Simulation summary

amorphous InGaZnO4 with a surface OH density of 6.9 nm⁻², Hf atom (in C12H33HfN4; bonded to 4 N, and to 2 O of the surface) of reacted Hf(NEtMe)4 (turned into C12H33HfN4 (with H from the slab, on Ga and O)), adsorption density 0.43 nm⁻² | HSE06 ΔSCF on r2SCAN+rVV10 geometries (remark: not checked against measurements; one small patch, and a learned potential made the glass; the surface is metastable, as it has a lower form; other products may be lower; less sure for a transition metal in a compound) | Hf 4f7/2 binding energy shift relative to Hf bonded to 4 N in gas-phase Hf(NEtMe)4 0.20 eV
aminated monoclinic HfO2(001) (bridging NH2: 3.8 nm⁻², bridging OH: 3.8 nm⁻²), surface Hf atom (bonded to 6 O, and to O of the adsorbate; 1.6 Å below the adsorbate-free surface's top heavy atom) beside reacted atomic O (turned into H2NO (with NH2 from the slab, on Hf)), adsorption density 0.95 nm⁻² | r2SCAN ΔSCF on r2SCAN+rVV10 geometries (remark: its lab check passed, but had no case like this; the surface is metastable, as it has a lower form; other products may be lower; less sure for a transition metal in a compound) | Hf 4f7/2 BE shift from the substrate signal -0.02 eV | initial-state contribution to the Hf 4f7/2 core-level shift relative to the substrate peak -0.13 eV | final-state contribution to the Hf 4f7/2 core-level shift relative to the substrate peak 0.11 eV
clean β-Si3N4(10-10) slab, Hf atom (bonded to 4 Cl, and to 2 N of the surface) of intact adsorbed HfCl4, adsorption density 0.76 nm⁻² | HSE06 ΔSCF on r2SCAN+rVV10 geometries (remark: not checked against measurements; partly dissociated, with a bond stretched by over 18%; at best metastable, as a reacted form is lower; less sure, as electrons probably drifted into a level that the hole pulls down; less sure for a transition metal in a compound) | ΔE_B(Hf 4f7/2) relative to Hf bound to 4 Cl in HfCl4(g) -0.10 eV
hydroxylated ZnO(10-10) surface of wurtzite with 3.0 terminal OH, 3.0 bridging OH and 3.0 H2O molecules per nm², Hf atom (in C8H25HfN4; bonded to 4 N, and to O of the surface) of reacted Hf(NMe2)4 (turned into C8H25HfN4 (with H from the slab, on O)), adsorption density 0.75 nm⁻² | PBEsol ΔSCF on r2SCAN+rVV10 geometries (remark: not checked against measurements; other products may be lower; less sure for a transition metal in a compound) | Hf 4f7/2 binding energy shift relative to Hf bonded to 4 N in gas-phase Hf(NMe2)4 -0.19 eV